We ran HSE06 ΔSCF on r²SCAN+rVV10 geometries on a C atom (bonded to H, O and 2 C) of intact adsorbed AlMe2(OiPr) on β-Si3N4(0001) slab with 6.0 F and 6.0 NH per nm² on its surface (coverage 0.67 per nm²) (remark: not checked against measurements; at best metastable, as a reacted form is lower) and found that its chemical shift of the C 1s binding energy against C with H, O and 2 C neighbours in a free dimethylaluminium isopropoxide (DMAI) molecule is -0.88 eV.

When a C atom (bonded to 4 Si at 1.86 to 1.92 Å; 2.4 Å from the defect's centre; 3.3 Å into the 4H-SiC from the interface at the C face (000-1) of 4H-SiC) at interstitial H (charge -1; 2.1 Å into the 4H-SiC from the interface at the C face (000-1) of 4H-SiC) in a stack of nitrided SiO2 on the (0001) and (000-1) faces of 4H-SiC is calculated with r²SCAN ΔSCF on HSE06 geometries (remark: atoms' shifts narrowly missed their lab check; one small model of the interface), the ΔBE (C 1s, same atom, with defect minus without) is -0.71 eV.

We ran r²SCAN ΔSCF on r²SCAN+rVV10 geometries on a C atom (bonded to 2 H, N and C; one of 4 alike) of intact adsorbed SiH2(NEt2)2 on clean (100)-oriented MgO surface (coverage 0.57 per nm²) (remark: not checked against measurements) and found that its C 1s CLS relative to the free SiH2(NEt2)2 molecule, C bound to 2 H, N and C is -1.22 eV, its initial-state part of the C 1s shift (relative to C bonded to 2 H, N and C in gaseous SiH2(NEt2)2) is -0.28 eV and its final-state (screening) part of the C 1s shift (relative to C bonded to 2 H, N and C in gaseous SiH2(NEt2)2) is -0.94 eV.

When a C atom (in a molecule with no bond to the surface; bonded to O and 2 C; one of 2 alike) of intact adsorbed acetylacetone (enol) on amorphous SiO2 with 4.1 OH groups/nm² (coverage 0.69 per nm²) is calculated with r²SCAN ΔSCF on r²SCAN+rVV10 geometries (remark: not checked against measurements; one small patch, and a learned potential made the glass; the surface is metastable, as it has a lower form), the C 1s BE shift vs. C bound to O and 2 C in Hacac vapor, r(C–O) 1.25 Å, r(C–C) 1.43–1.50 Å is 0.08 eV, the initial-state part of the C 1s shift (relative to C bonded to O and 2 C in gaseous Hacac, C-O 1.25 Å, C-C 1.43 to 1.50 Å) is 0.82 eV and the final-state (screening) part of the C 1s shift (relative to C bonded to O and 2 C in gaseous Hacac, C-O 1.25 Å, C-C 1.43 to 1.50 Å) is -0.74 eV.

We ran r²SCAN ΔSCF on r²SCAN+rVV10 geometries on a C atom (in C4H12NSi; bonded to 2 H, N and C; one of 2 alike) of the adsorbed product of the step Ge-H* + SiH2(NEt2)2 → Ge-SiH2(NEt2)* + HNEt2 on germanium (100) surface in the 2×1 reconstruction with one hydrogen atom bonded to each dimer atom (coverage 0.78 per nm²) (remark: not checked against measurements; the product may have lower forms) and found that its C 1s CLS relative to the free SiH2(NEt2)2 molecule, C bound to 2 H, N and C is -0.63 eV, its initial-state part of the C 1s shift (relative to C bonded to 2 H, N and C in gaseous SiH2(NEt2)2) is 0.56 eV and its final-state (screening) part of the C 1s shift (relative to C bonded to 2 H, N and C in gaseous SiH2(NEt2)2) is -1.19 eV.

We ran RPBE ΔSCF on r²SCAN+rVV10 geometries on a C atom (in CH3Al; bonded to 3 H and Al) of reacted AlMe3 (split into CH3Al (on Pt) and 2 × CH3 (on Pt)) on adsorbate-free Pt (111) facet (coverage 0.94 per nm²) (remark: not checked against measurements; other products may be lower) and found that its C 1s CLS (reference: C bonded to 3 H and Al in TMAl gas, WF of the adsorbate-free surface added) is -0.55 eV.

When a C atom (in C6H16NSi; bonded to H, N and 2 C; one of 2 alike) of the adsorbed product of the step SiH3* → SiH2* + H* (earlier: SiH3(NiPr2) dissociates at its bond to NiPr2) on clean α-Al2O3(0001) surface (coverage 0.73 per nm²) is calculated with HSE06 ΔSCF on r²SCAN+rVV10 geometries (remark: not checked against measurements; the product may have lower forms), the core-level C 1s binding-energy shift (relative to C bonded to H, N and 2 C in gaseous SiH3(NiPr2)) is -1.13 eV.

We ran r²SCAN ΔSCF on r²SCAN+rVV10 geometries on a C atom (in CH4, which has no bond to the surface; bonded to 4 H) of reacted AlHMe2 (split into CH3Al (on F) and CH4 (with no bond to the surface)) on fluorinated monoclinic HfO2(-111), with 18.3 F per nm² (coverage 0.76 per nm²) (remark: not checked against measurements; the surface is metastable, as it has a lower form; other products may be lower) and found that its core-level C 1s binding-energy shift (relative to C bonded to 3 H and Al in gaseous AlHMe2) is 1.10 eV, its initial-state part of the C 1s shift (relative to C bonded to 3 H and Al in gaseous AlHMe2) is 1.44 eV and its final-state (screening) part of the C 1s shift (relative to C bonded to 3 H and Al in gaseous AlHMe2) is -0.34 eV.

When a C atom (in C4H10AlO; bonded to H, O and 2 C) of the adsorbed product of the step AlMe2(OiPr) → AlMe(OiPr)* + Me* on adsorbate-free Ir (111) facet (coverage 0.98 per nm²) is calculated with r²SCAN ΔSCF on r²SCAN+rVV10 geometries (remark: not checked against measurements; the product may have lower forms), the core-level C 1s binding-energy shift (relative to C bonded to H, O and 2 C in gaseous AlMe2(OiPr), after adding the adsorbate-free surface's work function) is -0.67 eV, the initial-state part of the C 1s shift (relative to C bonded to H, O and 2 C in gaseous AlMe2(OiPr), after adding the adsorbate-free surface's work function) is 1.52 eV and the final-state (screening) part of the C 1s shift (relative to C bonded to H, O and 2 C in gaseous AlMe2(OiPr), after adding the adsorbate-free surface's work function) is -2.19 eV.

We ran HSE06 ΔSCF on r²SCAN+rVV10 geometries on a C atom (in C5HF6O2; bonded to 3 F and C; C-F 1.31 to 1.47 Å, C-C 1.50 Å) of reacted hexafluoroacetylacetone (enol) (split into C5HF6O2 (on Ga and N) and H (on N)) on clean (10-10)-oriented GaN surface (coverage 1.01 per nm²) (remark: not checked against measurements; other products may be lower; less sure, as electrons probably drifted into a level that the hole pulls down) and found that its C 1s core-level shift (CLS) referenced to C in gas-phase hfacH bound to 3 F and C with bond lengths to heavy atoms of 1.34, 1.34, 1.34 and 1.52 Å is -1.67 eV.

When the sulfur-nitrogen pair (S_C–N_C) in cubic C in Fd-3m (charge +1, atom: C with 3 C at 1.51 to 1.54 Å and 1 S at 1.68 Å, 1.7 Å from the defect) is calculated with r²SCAN ΔSCF (remark: such values missed their lab check; one k-point can split like atoms by about 0.3 eV), the C 1s XPS chemical shift relative to the defect-free host is 1.50 eV, the initial-state contribution to the C 1s core-level shift relative to the perfect crystal is 1.57 eV and the final-state term of the C 1s CLS (referenced to the defect-free bulk) is -0.07 eV.

We ran r²SCAN ΔSCF on r²SCAN+rVV10 geometries on a C atom (bonded to O and Co, and to Ni of the surface; one of 2 alike) of intact adsorbed dicobalt hexacarbonyl tert-butylacetylene on bare NiSi(010), in the setting Pnma, whose b is the shortest axis (coverage 0.44 per nm²) (remark: not checked against measurements; the thin slab distorts; the surface is metastable, as it has a lower form; partly dissociated, with a bond stretched by over 18%; a bond of the surface opens) and found that its core-level C 1s binding-energy shift (relative to C bonded to O and Co in gaseous CCTBA, a mean over 6 such atoms, after adding the adsorbate-free surface's work function) is -2.86 eV, its initial-state part of the C 1s shift (relative to C bonded to O and Co in gaseous CCTBA, a mean over 6 such atoms, after adding the adsorbate-free surface's work function) is -0.13 eV and its final-state (screening) part of the C 1s shift (relative to C bonded to O and Co in gaseous CCTBA, a mean over 6 such atoms, after adding the adsorbate-free surface's work function) is -2.73 eV.

We ran r²SCAN ΔSCF on r²SCAN+rVV10 geometries on a C atom (bonded to H and 2 C, and to Cu of the surface; one of 3 alike) of intact adsorbed Ru(EtCp)2 on adsorbate-free Cu (100) facet (coverage 0.99 per nm²) (remark: not checked against measurements; partly dissociated, with a bond stretched by over 18%) and found that its core-level C 1s binding-energy shift (relative to C bonded to H, 2 C and Ru in gaseous Ru(EtCp)2, a mean over 3 such atoms, after adding the adsorbate-free surface's work function) is -0.93 eV, its initial-state part of the C 1s shift (relative to C bonded to H, 2 C and Ru in gaseous Ru(EtCp)2, a mean over 3 such atoms, after adding the adsorbate-free surface's work function) is 1.31 eV and its final-state (screening) part of the C 1s shift (relative to C bonded to H, 2 C and Ru in gaseous Ru(EtCp)2, a mean over 3 such atoms, after adding the adsorbate-free surface's work function) is -2.24 eV.

When a C atom (bonded to 3 H and Si; one of 3 alike) of intact adsorbed SiMe3(OMe) on clean Si(100)-p(2×2) surface with asymmetric dimers (coverage 0.85 per nm²) is calculated with PBEsol ΔSCF on r²SCAN+rVV10 geometries (remark: not checked against measurements; at best metastable, as a reacted form is lower), the core-level C 1s binding-energy shift relative to C bonded to 3 H and Si in gaseous SiMe3(OMe) is -0.24 eV.

We ran r²SCAN ΔSCF on r²SCAN+rVV10 geometries on a C atom (in C11H24HfN3, which has no bond to the surface; bonded to 3 H and N; one of 6 alike) of reacted HfCp(NMe2)3 (turned into C11H24HfN3 (with H from the slab, with no bond to the surface)) on TiN(111), with a full layer of O in the places of the next N, and H on one O in three (coverage 0.62 per nm²) (remark: not checked against measurements; an idealized termination; other products may be lower; the hole is probably overscreened in this small cell; a charge-transfer final state, so the main line may lie higher) and found that its C 1s CLS (ref.: C bonded to 3 H and N in HfCp(NMe2)3 gas, WF of adsorbate-free surface added) is 0.06 eV and its final-state (screening) part of the C 1s shift (relative to C bonded to 3 H and N in gaseous HfCp(NMe2)3, after adding the adsorbate-free surface's work function) is -1.35 eV.

When a C atom (bonded to H, 2 C and Ru, and to Pd of the surface) of intact adsorbed Ru(EtCp)2 on adsorbate-free Pd (111) facet (coverage 0.95 per nm²) is calculated with RPBE ΔSCF on r²SCAN+rVV10 geometries (remark: not checked against measurements; partly dissociated, with a bond stretched by over 18%), the ΔEB(C 1s) after adding the work function Φ of the adsorbate-free surface, relative to C bound to H, 2 C and Ru in gaseous (EtCp)2Ru (1.43, 1.43 and 2.18 Å from its non-H neighbors) is -0.28 eV.

When a C atom (bonded to 3 H and C) of intact adsorbed BuSH on hydroxylated monoclinic ZrO2 (-111) facet with 4.5 μ-OH groups per nm² (coverage 0.75 per nm²) is calculated with r²SCAN ΔSCF on r²SCAN+rVV10 geometries (remark: not checked against measurements; at best metastable, as a reacted form is lower; a bond of the surface opens), the core-level C 1s binding-energy shift (relative to C bonded to 3 H and C in gaseous BuSH) is -1.12 eV, the initial-state part of the C 1s shift (relative to C bonded to 3 H and C in gaseous BuSH) is -0.05 eV and the final-state (screening) part of the C 1s shift (relative to C bonded to 3 H and C in gaseous BuSH) is -1.07 eV.

When a C atom (bonded to 3 H and N; the lower in binding energy of 2 such) of intact adsorbed SiMe3(NMe2) on bare 4H-SiC(11-20) (coverage 0.93 per nm²) is calculated with r²SCAN ΔSCF on r²SCAN+rVV10 geometries (remark: not checked against measurements; at best metastable, as a reacted form is lower), the C 1s binding energy shift vs. C bound to 3 H and N in gas-phase DMATMS is -0.30 eV, the initial-state contribution to the C 1s core-level shift relative to C bonded to 3 H and N in gas-phase SiMe3(NMe2) is 1.46 eV and the relaxation contribution to the C 1s XPS chemical shift (referenced to C with 3 H and one N as bonded neighbors in TMSDMA vapor) is -1.76 eV.

We ran RPBE ΔSCF on r²SCAN+rVV10 geometries on a C atom (bonded to H, 2 C and O) of intact adsorbed iPrOH on bare Ta(110) (coverage 0.81 per nm²) (remark: not checked against measurements; at best metastable, as a reacted form is lower) and found that its core-level C 1s binding-energy shift (relative to C bonded to H, O and 2 C in gaseous iPrOH, after adding the adsorbate-free surface's work function) is -0.93 eV.

We ran r²SCAN ΔSCF on r²SCAN+rVV10 geometries on a C atom (bonded to 2 C and N) of intact adsorbed aniline on bare In0.5Ga0.5As(110) (coverage 0.69 per nm²) (remark: not checked against measurements; the alloy is an ordered stand-in; less sure, as electrons probably drifted into a level that the hole pulls down) and found that its C 1s core-level shift (CLS) referenced to C bonded to N and 2 C atoms in gas-phase PhNH2 is -0.32 eV and its final-state (screening) part of the C 1s shift (relative to C bonded to N and 2 C in gaseous aniline) is -1.80 eV.

When a C atom (in C8H24N4Ta; bonded to 3 H and N; one of 8 alike) of the adsorbed product of the step O-H* + Ta(NMe2)5 → O-Ta(NMe2)4* + HNMe2 on hydroxyl-covered anatase TiO2(001) with a terminal OH density of 4.7 × 10¹⁴ cm⁻² (coverage 0.78 per nm²) is calculated with r²SCAN ΔSCF on r²SCAN+rVV10 geometries (remark: not checked against measurements; the real surface's full reconstruction is left out; the product may have lower forms), the C 1s core-level shift vs. C bonded to 3 H and N in gas-phase Ta(NMe2)5 is 0.59 eV, the initial-state part of the C 1s shift (relative to C bonded to 3 H and N in gaseous Ta(NMe2)5) is 1.39 eV and the final-state (screening) part of the C 1s shift (relative to C bonded to 3 H and N in gaseous Ta(NMe2)5) is -0.80 eV.

We ran HSE06 ΔSCF on r²SCAN+rVV10 geometries on a C atom (in C6H14N; bonded to 3 H and C; C-C 1.53 Å; one of 2 alike) of the adsorbed product of the step SiH3(NiPr2) → SiH3* + NiPr2* on bare AlN(10-10) (coverage 1.08 per nm²) (remark: not checked against measurements; the product may have lower forms) and found that its C 1s core-level shift (CLS) from the line of C with bonds to 3 H and to C in gas-phase SiH3(NiPr2) is -0.30 eV.

When a C atom (bonded to H, 2 C and Mg; one of 3 alike) of intact adsorbed MgCp2 on adsorbate-free Co (0001) facet (coverage 1.19 per nm²) is calculated with RPBE ΔSCF on r²SCAN+rVV10 geometries (remark: not checked against measurements; partly dissociated, with a bond stretched by over 18%; at best metastable, as a reacted form is lower), the core-level C 1s binding-energy shift (relative to C bonded to H, 2 C and Mg in gaseous MgCp2, after adding the adsorbate-free surface's work function) is -0.78 eV.

When a C atom (in C4H10Al; bonded to 2 H, C and Al; one of 2 alike) of reacted AlEt3 (split into C4H10AlCl (with Cl from the slab, with no bond to the surface) and C2H5 (on Si)) on Si0.5Ge0.5(100)-(2×1):Cl with one Cl per dimer atom (coverage 0.82 per nm²) is calculated with PBEsol ΔSCF on r²SCAN+rVV10 geometries (remark: not checked against measurements; one random arrangement of the alloy; other products may be lower), the C 1s CLS (ref. C bonded to 2 H, C and Al in AlEt3 gas) is -1.00 eV.

When a C atom (in C6H6N; bonded to N and 2 C) of the adsorbed product of the step OH* + aniline → NHPh* + H2O on hydroxyl-covered hexagonal La2O3(0001) bearing 10.0 OH groups per square nanometer (coverage 0.83 per nm²) is calculated with PBEsol ΔSCF on r²SCAN+rVV10 geometries (remark: not checked against measurements; one of several forms of this termination; the surface is metastable, as it has a lower form; the product may have lower forms; a little less sure, as it converged slowly), the C 1s core-level shift (CLS) referenced to C bonded to N and 2 C atoms in gas-phase PhNH2 is -2.08 eV.

We ran r²SCAN ΔSCF on r²SCAN+rVV10 geometries on a C atom (in C5H5Co; bonded to H, 2 C and Co; one of 5 alike) of the adsorbed product of the step CoCp2 → Co(C5H5)* + C5H5* on adsorbate-free W (110) facet (coverage 0.88 per nm²) (remark: not checked against measurements; the product may have lower forms) and found that its shift in C 1s core ionisation energy (binding energy plus adsorbate-free surface work function) relative to carbon attached to 4 H in CH4 gas is -1.45 eV, its C 1s binding-energy shift excluding final-state relaxation, with the pre-adsorption surface work function added (reference: C bonded to 4 H in gas-phase CH4) is 2.31 eV and its final-state (FS) term of the C 1s CLS (ref. C bound to 4 H in CH4 gas, adsorbate-free surface WF added) is -3.76 eV.

When a C atom (bonded to 2 F and C, and to Ga of the surface) of intact adsorbed hexafluorobutadiene on bare GaAs(110) (coverage 0.74 per nm²) is calculated with PBEsol ΔSCF on r²SCAN+rVV10 geometries (remark: not checked against measurements), the C 1s core-level shift (CLS) from the line of C with bonds to 2 F and to C in gas-phase C4F6 is -2.92 eV.

When a C atom (in C2H7OSn; bonded to 3 H and Sn; one of 2 alike) of the adsorbed product of the step O-SnMe3* + H2O → O-SnMe2(OH)* + CH4 (earlier: SnMe4 binds at O-H and loses Me as CH4) on amorphous InGaZnO4 with 6.9 OH per nm² (coverage 0.86 per nm²) is calculated with HSE06 ΔSCF on r²SCAN+rVV10 geometries (remark: not checked against measurements; one small patch, and a learned potential made the glass; the surface is metastable, as it has a lower form; the product may have lower forms), the core-level C 1s binding-energy shift (relative to C bonded to 3 H and Sn in gaseous SnMe4) is -0.08 eV.

We ran r²SCAN ΔSCF on r²SCAN+rVV10 geometries on a C atom (bonded to H, 2 C and Ru; C-C 1.50 to 1.51 Å, C-Ru 2.14 Å) of intact adsorbed RuCp2 on clean (110)-oriented RuAl surface (coverage 1.00 per nm²) (remark: not checked against measurements; partly dissociated, with a bond stretched by over 18%; at best metastable, as a reacted form is lower) and found that its C 1s core-level shift relative to C bonded to H, 2 C and Ru in gas-phase RuCp2 (adsorbate-free surface's work function added) is -1.49 eV, its initial-state part of the C 1s shift (relative to C bonded to H, 2 C and Ru in gaseous RuCp2, after adding the adsorbate-free surface's work function) is 1.01 eV and its final-state (screening) part of the C 1s shift (relative to C bonded to H, 2 C and Ru in gaseous RuCp2, after adding the adsorbate-free surface's work function) is -2.50 eV.

When a C atom (bonded to H, O and 2 C; one of 4 alike) of intact adsorbed Ti(OiPr)4 on bare C54-TiSi2(001) (coverage 0.64 per nm²) is calculated with RPBE ΔSCF on r²SCAN+rVV10 geometries (remark: not checked against measurements; the thin slab distorts; the surface is metastable, as it has a lower form), the core-level C 1s binding-energy shift (relative to C bonded to H, O and 2 C in gaseous Ti(OiPr)4, after adding the adsorbate-free surface's work function) is -1.61 eV.

When a C atom (bonded to H, 2 C and Mo, and to Ru of the surface) of intact adsorbed Mo(C6H6)2 on Ru(0001)-p(2×2)-O (θ = 1/4, hcp sites) (coverage 0.99 per nm²) is calculated with PBEsol ΔSCF on r²SCAN+rVV10 geometries (remark: not checked against measurements; partly dissociated, with a bond stretched by over 18%; at best metastable, as a reacted form is lower; a bond of the surface opens), the core-level C 1s binding-energy shift (relative to C bonded to H, 2 C and Mo in gaseous Mo(C6H6)2, after adding the adsorbate-free surface's work function) is -0.19 eV.

We ran PBEsol ΔSCF on r²SCAN+rVV10 geometries on a C atom (in C2H6Al; bonded to 3 H and Al; one of 2 alike) of the adsorbed product of the step S-H* + AlMe3 → S-AlMe2* + CH4 on sphalerite-type ZnS(110) with one H2S for each top-layer Zn, one third of them dissociated into SH and H (coverage 0.82 per nm²) (remark: not checked against measurements; the surface is metastable, as it has a lower form; the product may have lower forms) and found that its C 1s core-level shift (CLS) referenced to C coordinated by 3 H and Al in the free AlMe3 molecule is -1.39 eV.